Q: What does HSE06 with spin-orbit coupling give for BiBa$_{2}$TlAsF$_{5}$ (P3m1)?
A: The Rashba contribution to the spin texture at the valence band edge (HSE06) is 100 %.

Q: What does r²SCAN0 give for CsYHf2O6 (P2/m)?
A: The calculated electronic band gap is 5.57 eV.

Q: What does r2SCAN meta-GGA give for the (100) surface of Ca2Cu3Zn8Al6 (P-1)?
A: The surface energy is 1.11 J/m2.

Q: What does G0W0@r²SCAN give for AlH3 (R-3c)?
A: The calculated minimum direct band gap (G0W0+SOC) is 5.00 eV and the calculated direct QP gap minus fundamental QP gap (G_0W_0, SOC included) is 0.13 eV.

Q: What does Boltzmann equation in the hybrid HSE06 give for PtSrO$_{3}$ (Cmcm) (temperature: 300)?
A: The direction-averaged lattice thermal conductivity κ$_{lat}$ at 300 K from the HSE06 phonon BTE is 28.56 W m-1 K-1, the smallest eigenvalue of the HSE06 κ$_{l}$ tensor at 300 K is 12.79 W m-1 K-1, the maximum-to-minimum directional phonon thermal conductivity ratio at 300 K from HSE06 is 3.9, the mean fractional phonon linewidth ⟨Γ/ω⟩ at T = 300 K from HSE06 is 0.7 % and the fractional contribution of the wave-like channel to κ$_{ph}$ at T = 300 K (BTE, HSE06 force constants) is 0.55 %.

Task: estimate the r²SCAN+U result for La2NiMnO6 (P21/c).
Answer: m*$_{DOS}$,e 1.09 mₑ, hole density-of-states effective mass 1.48 mₑ, closest approach in energy of the next band to the lowest conduction band in the vicinity of the CBM 0.00 eV, smallest principal value of the conduction-band effective mass tensor 1.09 mₑ, effective electron mass m$_{n}$* in the direction of largest mass 1.62 mₑ and energy of the lowest opposite-spin conduction state above the conduction band minimum 1.04 eV

Task: estimate the Boltzmann equation in PET-MAD, on a structure that the potential relaxed and DFT didn't result for CaZnAl2SnP4 (P3m1) (temperature: 300).
Answer: coherence (tunnelling) conductivity normalised to total κ$_{L}$ at 300 K (BTE, MLIP force constants) 0.96 %, Γ$_{4ph}$/Γ$_{total}$ of heat-carrying modes (300 K, BTE, ML potential) 7.3 %, MLIP-BTE mean free path Λ$_{50}$ at 50% thermal conductivity accumulation at 300 K 51.0 nm, lattice contribution to the a-axis thermal conductivity at 300 K (MLFF + BTE) 15.79 W m-1 K-1, lattice contribution to the thermal conductivity along b at 300 K (Boltzmann transport, ML interatomic potential) 15.79 W m-1 K-1 and c-axis κ$_{lat}$ at 300 K from Boltzmann transport with a machine-learned force field 4.42 W m-1 K-1

Q: What does r2SCAN meta-GGA give for TiZr$_{15}$Zn$_{16}$N$_{32}$ (Pm)?
A: The highest piezoelectric coupling k² for thickness-shear vibration is 25.8 %, the highest e$_{31}$,f of a substrate-clamped film is 2.15 C/m2 and the largest ratio of the squared effective piezoelectric coefficient e$_{31}$,f to the absolute permittivity is 26.8 GPa.